Sn4GeSi3 in R3m, No. 160 by SevenNet-l3i5 (machine-learned potential) => shear modulus (Hill average) 16.09 GPa, Young's modulus (Hill average) 44.18 GPa, elastic constant C11 79.04 GPa, elastic constant C12 43.60 GPa, elastic constant C13 46.61 GPa, elastic constant C33 93.05 GPa
Pt3TaSc2 in Immm, No. 71 by SevenNet-l3i5 (machine-learned potential) => shear modulus (Hill average) 32.16 GPa, Young's modulus (Hill average) 90.58 GPa, Poisson's ratio (Hill average) 0.408, longitudinal speed of sound in a polycrystal 4.035 km/s, transverse speed of sound in a polycrystal 1.587 km/s, elastic Debye temperature 202.2 K